According to revPBE, the IrRu(11-20) surface in R-3m, No. 166 (6.8 Å film) (remark: doubtful: it includes the strain energy of another functional's geometry) has a surface energy of 2.75 J/m².